First-principles data

Compound; Symmetry; System; Method; Result
tetragonal zircon BiVO4; I41/amd; +1.6% biaxial strain in the (001) plane, other dimensions held; HSE06; calculated minimum direct energy gap 3.947 eV
Zn2GeTe4; I-42m; +1.5% [100] uniaxial strain, lateral dimensions fixed; HSE06; "calculated minimum direct energy gap 1.832 eV; energy relative to the unstrained structure 0.978 meV per atom; σ (uniaxial, tension positive) 0.660 GPa"
RbAuI2; P6_3/mmc; -; optB86b-vdW; calculated minimum direct energy gap 2.908 eV
GaAl6As7; R3m; -; vdW-DF3-opt2; calculated minimum direct energy gap 1.250 eV